Computed values

At the r²SCAN + Landauer transport level, W at the Σ17 (410) symmetric tilt grain boundary about [001] in fcc Cu (substituting for Cu, 1.26 solute atoms per nm²) (remark: this method missed its lab check on pure metals' clean boundaries; may not be converged) shows a specific resistance added to the clean boundary's of 0.277 fΩ m², a specific resistance of 0.406 fΩ m², a mean electron reflection probability of 31.6 % and a Landauer conductance per area of 0.7772 ×10¹⁵ S/m².